First-principles data

| Crystal | Space group | System | Method | Remark | Result |
|---|---|---|---|---|---|
| grossite calcium dialuminate | - | point defect Ge$_{O}$ (site 1 of 4), 1/28 substitution | DD-r²SCANH | - | theoretical widest gap near the Fermi level 4.312 eV; theoretical gap between filled and empty levels 4.312 eV |
| strontium phosphide (Sr$_{3}$P$_{2}$) | P-3m1, trigonal | (10-10) surface plane, 17.6 Å slab | DFT (PBEsol) | - | mean distance to the nearest neighbour 2.975 Å; distance between the film's outermost nuclei 16.07 Å; shortest distance between two atoms 2.916 Å |
| TiRb$_{2}$F$_{5}$ | Immm, orthorhombic | (010) surface plane, 6.3 Å slab | r2SCAN meta-GGA | - | ionization energy 2.28 eV |
| copper metasilicate (CuSiO$_{3}$) | Pmma, orthorhombic | - | r²SCAN+D3(BJ) | not the ground state | largest spin moment on one atom 0.695 μB |
| Sn$_{4}$MgTe$_{5}$ | C2/m, monoclinic | point defect In$_{Sn}$ (site 2 of 2), 1/12 substitution | N12 | doubtful: it includes the strain energy of another functional's geometry | substitution energy 0.23 eV |
| W$_{2}$Ta$_{2}$O$_{11}$ | R-3m, rhombohedral | two-dimensional crystal, number of layers: 2 | rVV10 | - | cleavage energy 0.59 J/m2 |
| NdCo2P2 | I4/mmm | - | SevenNet-0 (machine-learned potential) | - | volume 14.8 Å³/atom |
| magnesium cyanamide (MgCN$_{2}$) | R-3m, rhombohedral | - | PET-OMat-S (machine-learned potential) | - | volume 11.2 Å³/atom |
| NiCu2Zn3 | P-3m1 | neutral Ni-on-Zn antisite (next to 5 Cu and 3 Ni), 36-atom cell | HSE06 hybrid DFT | - | density of states within about 0.4 eV of the Fermi level 0.277 states/eV per atom |
| karelianite (vanadium sesquioxide) | - | point defect H$_{O}$, doped with 16.7% hydrogen | r2SCAN meta-GGA | - | spin polarisation near the Fermi level 97.16 %; net spin moment of the cell 9 μB; largest spin moment on one atom 1.875 μB |
| SnGeSi$_{14}$ | R3m, rhombohedral | - | HSE06 hybrid DFT | - | theoretical widest gap near the Fermi level 0.322 eV; theoretical gap between filled and empty levels 0.322 eV |
| CuBa$_{2}$TeO$_{6}$ | C2/m, monoclinic | neutral point defect V$_{Ba}$ (12-fold site), 40-atom host supercell | r2SCAN meta-GGA | - | net spin moment of the cell 4 μB; largest spin moment on one atom 0.892 μB |
| Ag$_{4}$TiSc | P4/mmm, tetragonal | (101) surface plane, 12.8 Å slab | PBEsol+DMFT | - | largest lasting moment of a d shell in the paramagnet 1.203 μB; largest instantaneous moment of a d shell 1.984 μB; mass enhancement of the quasiparticles 1.782 |
| titanium monotelluride (TiTe) | Pnma, orthorhombic | point defect Cl$_{Te}$, 1/16 substitution | r2SCAN meta-GGA | - | lattice constant a 6.826 Å; lattice constant b 3.754 Å; lattice constant c 6.681 Å; mean distance from the doped site to its 6 nearest neighbours 2.824 Å; change in volume per atom -0.752 % |
| Sn3Ge2Se10 | C2/m | sheet, 2 layers | rVV10 | - | electron affinity 5.86 eV |
| SrNiGe2 | R-3m | - | DFT (PBEsol) | - | density of states within about 0.4 eV of the Fermi level 0.354 states/eV per atom |
| Y4Sb3Bi | Pm-3m | Se substituting for Bi, 1 in 4 | DFT-LDA | doubtful: it includes the strain energy of another functional's geometry | substitution energy -1.99 eV |
| KTlSe3 | Cmc21 | Zn substituting for Tl, 1 in 8 | PET-OMat-S (machine-learned potential) | - | substitution energy 0.69 eV |
| Al2PAs | P-4m2 | Te substituting for As, 25% Te | DFT-LDA | - | theoretical widest gap near the Fermi level 1.059 eV; theoretical gap between filled and empty levels 0.000 eV |
| Bi$_{2}$NbCaO$_{8}$ | Cmmm, orthorhombic | (100) surface plane, 10.4 Å slab | r²SCAN+D3(BJ) | - | surface energy 0.86 J/m2 |
| HfVAu4 | P4/mmm | (101) surface, 9.6 Å film | PET-OMat-S (machine-learned potential) | - | surface energy 1.63 J/m2 |
| Zr4ZnGa | I422 | - | DFT (PBEsol) | - | density of states within about 0.4 eV of the Fermi level 0.972 states/eV per atom |
| CdHg2SeTe2 | Cmc21 | (010) surface, 11.7 Å film | HSE06 hybrid DFT | - | theoretical band gap 1.32 eV |
| AlAsS$_{4}$ | I-4, tetragonal | - | MVS | doubtful | hole mass (harmonic mean over directions) 1.402 m_e |